{"compound": "gas-phase reaction Rh(CH2CHCHCH2)Cp → RhCp + CH2CHCHCH2", "method": "optB88-vdW//PBE0-D3(BJ)", "remark": "not checked against measurements", "ΔH_rxn at 298 K [kJ mol⁻¹]": 332.8}
{"compound": "reaction Al(N(CH3)2)(iPr-amd)* → Al(N(CH3)2)* + iPr-amd* on Al/Co-terminated CoAl(110)", "system": "iPr-amd: N,N'-diisopropylacetamidinate", "method": "harmonic transition-state theory on rev-vdW-DF2", "remark": "this method missed its lab check on barriers; the program warned about an electronic state", "log₁₀ of the forward rate constant kf (s⁻¹) at 200 °C": 2.1, "log₁₀ of the forward rate constant kf (s⁻¹) at 300 °C": 4.0, "log₁₀ of the forward rate constant kf (s⁻¹) at 400 °C": 5.2, "common logarithm of the rate constant of the back reaction in s⁻¹ per site, at 300 °C and unit coverages": 7.2}
{"compound": "the reaction chain-C6* → CCCC* + C2* on Ir(111)", "system": "chain-C6: a chain of bare carbon atoms", "method": "rev-vdW-DF2", "remark": "this method missed its lab check", "reaction barrier measured from the adsorbed reactant [eV]": 2.09}
{"compound": "OsAl", "space_group": "Pm-3m, #221", "system": "bound C–vacancy pair, with the vacancy on the Al site,", "method": "PBEsol on rescaled r2SCAN geometries", "remark": "not checked against measurements; the lone vacancy reconstructs, with one Os atom moved from its own site to a site of Al", "log₁₀ cv for 50% C trapping at 100 °C (cv in vacancies per host atom)": -10.2, "log₁₀ cv for 50% C trapping at 400 °C (cv in vacancies per host atom)": -5.6, "log₁₀ cv for 50% C trapping at 800 °C (cv in vacancies per host atom)": -3.5}
{"compound": "amorphous InGaZnO4 of low density (4.75 g/cm³)", "system": "O atom (neighbours Ga at 1.84 Å (which has 4 O), Ga at 1.90 Å (4 O), In at 2.11 Å (4 O); 2.3 Å from the defect) at an O vacancy (charge +2; the missing O was bonded to 1 In and 2 Ga; nearest metals In at 2.5 Å, Ga at 2.6 Å, Ga at 2.8 Å, Zn at 3.3 Å and Zn at 3.3 Å)", "method": "r2SCAN meta-GGA", "remark": "such values missed their lab check; a learned potential made the glass", "¹⁷O C_Q [MHz]": 6.26, "electric field gradient asymmetry parameter": 0.19}
{"compound": "single chlorine solute atom on a substitutional site 2.3 Å below the (111) surface of palladium", "method": "RPBE on rescaled rev-vdW-DF2 geometries", "remark": "the same calculation in rev-vdW-DF2 missed its lab check on pure metals", "formation energy of substitutional Cl on the Pd site relative to HCl(g) − 1/2 H2(g) and Pd(s) [eV]": 2.56, "solute segregation energy (zero at the corresponding site 4.5 Å deep, negative where this site is more stable) [eV]": 0.01}
{"compound": "the reaction PF* → F* + P* on Co/Si-terminated CoSi(100)", "method": "r2SCAN+rVV10//rev-vdW-DF2", "remark": "the same calculation in rev-vdW-DF2 missed its lab check; the slab's lower magnetic state isn't used", "reaction barrier measured from the adsorbed reactant [eV]": 0.23}
{"compound": "amorphous HfO2 surface with OH at an areal density of 6.7 nm⁻²", "system": "surface O atom (bonded to 3 Hf; 3.8 Å below the adsorbate-free surface's top heavy atom) beside intact adsorbed MoOCl4, adsorbed at an areal density of 0.84/nm²", "method": "PBEsol ΔSCF on r2SCAN+rVV10 geometries", "remark": "its lab check passed, but had no case like this; one small patch, and a learned potential made the glass; at best metastable, as a reacted form is lower; a bond of the surface opens", "O 1s XPS peak position on a binding-energy scale zeroed at the adsorbate-free surface's vacuum level and calibrated with one measured line [eV]": 534.62, "oxygen 1s core-electron binding energy shift (ΔCEBE) from the same level in the substrate [eV]": 0.11}